{"formula": "cubic Pt4SmBa", "sg": "F-43m", "xc": "optPBE-vdW", "net magnetic moment [μB per atom]": 0.98}
{"formula": "Ti8SiC3", "sg": "R-3m", "case": "+1.2% biaxial strain in the (10-10) plane", "xc": "r2SCAN meta-GGA", "volume [Å³ per atom]": 15.1}
{"formula": "Ti2W5", "sg": "C2/m", "case": "-1.6% uniaxial strain along [010]", "xc": "r2SCAN meta-GGA", "volume [Å³ per atom]": 15.9}
{"formula": "ZrSn2Se6", "sg": "P-3m1", "xc": "DFT-LDA", "remark": "doubtful: it includes the strain energy of another functional's geometry", "formation energy [eV per atom]": -0.65}